Simulation summary

Ti_Al substitution at the Σ3 (111)[1-10] STGB in CsCl-type NiAl, 3.52 solute atoms per nm²
functional: PBEsol + Landauer transport
remark: the same calculation in r2SCAN missed its lab check on pure metals' clean boundaries; may not be converged
solute-induced increase in specific grain boundary resistance: 0.24 fΩ m²
RA product: 0.919 fΩ m²
mean electron reflectivity: 49.9 %
area-normalized Landauer conductance: 0.5429 ×10¹⁵ S/m²

SnOI → SnO + I (gas phase)
functional: CCSD(T)//ωB97X-D3(BJ)
remark: not checked against measurements
bond cleavage energy at 0 K: 0.51 eV

an isolated pair of neutral Ca and Pb atoms, lowest electronic state found, classical scattering by the repulsive part of the potential, Pb striking Ca at rest, by laboratory energy
functional: scalar-relativistic r2SCAN
remark: not checked against measurements
nuclear stopping cross section at 617 eV: 845 eV Å²
nuclear stopping cross section at 1851 eV: 1530 eV Å²
nuclear stopping cross section at 6170 eV: 2710 eV Å²
nuclear stopping cross section at 18510 eV: 4220 eV Å²

Ag (Fm-3m, no. 225), substitutional In-Zn pair (both on Ag sites), 108-site supercell, 3.01 Å apart, on lattice sites 2.90 Å apart, sharing 4 host neighbours
functional: RPBE on rescaled r2SCAN geometries
remark: the same calculation in r2SCAN missed its lab check on indium's pairs in Cu and Ag
pair binding energy (positive when binding is favorable): -0.024 eV

3-atom Ru cluster on Ru(0001), with a full layer of H in fcc hollows, lowest form found, including any reaction with the surface
functional: r2SCAN+rVV10
remark: this method missed its lab check; it reacts with the surface, and a lower structure may well be missing
Eb/n relative to isolated adatoms (positive = attractive): 1.20 eV
formation energy per metal atom (reference: bulk metal): 1.58 eV
Eb/n relative to isolated gas-phase atoms (positive = bound): 5.09 eV

low-density amorphous InGaZnO4 (5.24 g/cm³), O atom (bonded to 2 In and 1 Zn; to 2 In and 2 Zn without the defect; 2.39 Å from the defect) at an O vacancy holding one H (charge -1; as H on metal; the missing O was bonded to 2 In and 1 Zn; nearest metals In at 1.6 Å, In at 1.8 Å, Zn at 2.2 Å, Zn at 2.6 Å and In at 3.4 Å)
functional: LAK on r2SCAN geometries
remark: such values missed their lab check; a learned potential made the glass; metals trap two of the electrons, and in HSE06 such forms are almost never as stable as charge +1
C_Q(¹⁷O): 3.32 MHz

an O vacancy in a stack of amorphous Al2O3 between W(110) electrodes with 6.2 more O per nm², 7.5 Å from the electrode's outer plane at interface 1, in the amorphous Al2O3, at a site bonded to 3 Al, 8.8×10¹³ per cm²
functional: r²SCAN
remark: one site in one model; unstable Bader basins
change in the electrode's Bader electron count caused by the defect: 0.95

gas-phase reaction NbCl4(OiPr) → NbCl4 + OiPr
functional: CCSD(T)//PBE0-D3(BJ)
remark: not checked against measurements
ΔH_diss(298 K) of the bond: 344.0 kJ mol⁻¹